First-principles data

| formula | system | theory | remark | result |
|---|---|---|---|---|
| amorphous In-Ga-Zn oxide (In:Ga:Zn = 5:1:6) | Zn atom (neighbours O at 1.90, 1.91 and 1.95 Å; H at 1.69 Å; nearest metal Zn at 2.96 Å; 1.69 Å from the defect) at an O vacancy holding one H (charge +1; as H on metal; the missing O was bonded to 2 In and 2 Zn; nearest metals Zn at 1.9 Å, In at 2.0 Å, In at 2.2 Å, Zn at 2.4 Å and Zn at 3.0 Å) | r2SCAN | not checked against measurements; a learned potential made the glass; without the cell's charged background, about 0.2 eV higher per unit of positive charge; with the core hole its sign may differ | Zn 1s binding energy shift in the initial-state approximation, relative to the Zn mean in the pristine film 0.87 eV; change in the atom's initial-state Zn 1s binding energy on introducing the defect 0.86 eV |
| Sc-substituted wurtzite GaN (20.8% cation-site substitution) | zero external stress, single Ga$_{38}$Sc$_{10}$N$_{48}$ SQS cell, concerted ferroelectric switching via layered hexagonal geometry | HSE06 on r2SCAN+rVV10 geometries | - | calculated bandgap energy (at the transition state) 2.75 eV |